Task: estimate the r2SCAN+rVV10 result for polar Pca2₁ HfO2 containing Ca on 3.12% of cation sites together with compensating O-site vacancies on 1.56% of O sites ((001)-oriented film at +3% biaxial strain, single Hf31CaO63 special quasirandom structure).
Answer: Bader charge of Ca (average) 1.59 e, Bader charge of Hf (average) 2.73 e and Bader charge of O (average) -1.37 e

Task: estimate the r2SCAN+rVV10 result for polar o-phase Hf0.5Zr0.5O2 (Pca2_1) doped with Ca on 3.12% of cation sites, with 1.56% of the O sites vacant for charge compensation and a further 1.56% vacant uncompensated (σ = 0, single SQS configuration, Zr16Hf15CaO62).
Answer: Bader charge of Ca (average) 1.58 e, Bader charge of Hf (average) 2.73 e, Bader charge of Zr (average) 2.61 e and Bader charge of O (average) -1.36 e

Task: estimate the r2SCAN+rVV10 result for Ca-doped monoclinic ZrO2 (P21/c) with Ca on 3.12% of cation sites and charge-compensating vacancies on 1.56% of O sites (Zr31CaO63 SQS supercell, one configuration, matched to the polar phase's (001) plane at +3% biaxial strain, own lowest-energy orientation).
Answer: Bader charge of Ca (average) 1.58 e, Bader charge of Zr (average) 2.68 e and Bader charge of O (average) -1.34 e

Q: What does r2SCAN+rVV10 give for polar Pca2₁ Hf0.5Zr0.5O2 containing Ca on 3.12% of cation sites together with compensating O-site vacancies on 1.56% of O sites (Zr16Hf15CaO63 SQS supercell, one configuration, matched to the polar phase's (001) plane at -2% biaxial strain, own lowest-energy orientation)?
A: The Bader charge of Ca (average) is 1.58 e, the Bader charge of Hf (average) is 2.73 e, the Bader charge of Zr (average) is 2.68 e and the Bader charge of O (average) is -1.36 e.

Task: estimate the r2SCAN+rVV10 result for Ca-Mo co-doped m-HfO2 (P21/c), 6.25 cat% Ca and 6.25 cat% Mo (σ = 0, single SQS configuration, Hf28Ca2Mo2O64).
Answer: Bader charge of Ca (average) 1.57 e, Bader charge of Hf (average) 2.72 e, Bader charge of Mo (average) 2.85 e and Bader charge of O (average) -1.33 e

Task: estimate the r2SCAN+rVV10 result for tetragonal (P42/nmc) HfO2 with Ca on 6.25% of the cation sites and compensating vacancies on 3.12% of the O sites (clamped to the polar phase's (111) plane at 0% biaxial strain, in its own lowest orientation, one quasi-random Hf30Ca2O62 cell) (remark: the tetragonal cell is distorted, and is tetragonal only on average).
Answer: Bader charge of Ca (average) 1.60 e, Bader charge of Hf (average) 2.73 e and Bader charge of O (average) -1.37 e

Task: estimate the r2SCAN+rVV10 result for Ca-doped monoclinic Hf0.5Zr0.5O2 (P21/c) with Ca on 6.25% of cation sites and charge-compensating vacancies on 3.12% of O sites (Hf15Zr15Ca2O62 SQS supercell, one configuration, matched to the polar phase's (001) plane at -2% biaxial strain, own lowest-energy orientation).
Answer: Bader charge of Ca (average) 1.57 e, Bader charge of Hf (average) 2.71 e, Bader charge of Zr (average) 2.67 e and Bader charge of O (average) -1.35 e